Calculated properties

the reaction N2H4* + Br* → NH2NH* + HBr* on W(110) by optB88-vdW//rev-vdW-DF2 (remark: the same calculation in rev-vdW-DF2 missed its lab check; a lower path, on which other bonds change too, may exist) -> reaction barrier referenced to the separately adsorbed reactants 2.20 eV
reaction TiCl4* + Si* → TiCl3* + SiCl* on Si-terminated C49-TiSi2(021) (axes a < c < b) by r2SCAN+rVV10//rev-vdW-DF2 (remark: the same calculation in rev-vdW-DF2 missed its lab check; the barrier may be too low, as DFT didn't follow the whole path; DFT didn't follow the whole path) -> reaction barrier referenced to the separately adsorbed reactants 0.34 eV
surface reaction Al(CH3)2ClI* + TiI3* ⟶ Ti(CH3)I3* + Al(CH3)ClI* on the Al-terminated Al3Ti(110) slab by r2SCAN+rVV10//rev-vdW-DF2 (remark: the same calculation in rev-vdW-DF2 missed its lab check; may include the slab's own magnetism; only an estimate, as no saddle converged) -> reaction barrier referenced to the separately adsorbed reactants 0.93 eV
reaction Ru(acac)2(CO)2* + H* → Ru(acac)(CO)2* + Hacac* on Ru(0001), Hacac: acetylacetone (enol), acac: acetylacetonate by rev-vdW-DF2 (remark: this method missed its lab check; a lower path, on which other bonds change too, may exist; only an estimate, as no saddle converged) -> reaction barrier referenced to the separately adsorbed reactants 1.08 eV
reaction Cu(hfac)2* + O* → Cu(CF3C(O)CC(CF3)O)(hfac)* + OH* on Cu(111), hfac: hexafluoroacetylacetonate by r2SCAN+rVV10//rev-vdW-DF2 (remark: the same calculation in rev-vdW-DF2 missed its lab check) -> reaction barrier referenced to the separately adsorbed reactants 0.73 eV
reaction CH2CHC(O)CHCHCHC* + O* → CH2CHC(O)CHCCHC* + OH* on the Rh(111) surface by RPBE//rev-vdW-DF2 -> reaction barrier referenced to the separately adsorbed reactants 1.63 eV
reaction CH3C(CH)CH2* + O* → CH3C(CH)CH* + OH* on the Mo(321) surface by optB88-vdW//rev-vdW-DF2 (remark: the same calculation in rev-vdW-DF2 missed its lab check) -> reaction barrier referenced to the separately adsorbed reactants 1.09 eV
reaction Ni(EtCp)2* + O* → Ni(cyclo[C(CHCH3)CHCHCHCH])(EtCp)* + OH* on Ni(111) by optB88-vdW//rev-vdW-DF2 (remark: the same calculation in rev-vdW-DF2 missed its lab check; the barrier may be too low, as DFT didn't follow the whole path) -> reaction barrier referenced to the separately adsorbed reactants 0.94 eV
NH3* + I* → NH2* + HI* step on the (111) surface of Al3Sc with mixed Al/Sc termination by optB88-vdW//rev-vdW-DF2 (remark: the same calculation in rev-vdW-DF2 missed its lab check) -> reaction barrier referenced to the separately adsorbed reactants 1.61 eV
the reaction Ir(CH2CHCH2)(CO)3* + H* → Ir(CO)3* + CH3CHCH2* on Si-terminated IrSi(011) (axes b < a < c) by optB88-vdW//rev-vdW-DF2 (remark: the same calculation in rev-vdW-DF2 missed its lab check; a much lower path may exist; DFT didn't follow the whole path) -> reaction barrier referenced to the separately adsorbed reactants 1.62 eV
the reaction Mo(Cp)* + H* → Mo* + CpH* on Si-terminated Mo3Si(110) by optB88-vdW//rev-vdW-DF2 (remark: the same calculation in rev-vdW-DF2 missed its lab check; a lower minimum lies just before the saddle; only an estimate, as no saddle converged) -> reaction barrier referenced to the separately adsorbed reactants 2.65 eV
reaction CHCHCCHO* + O* → CHCHCCO* + OH* on the Ir(111) surface by RPBE//rev-vdW-DF2 -> reaction barrier referenced to the separately adsorbed reactants 1.97 eV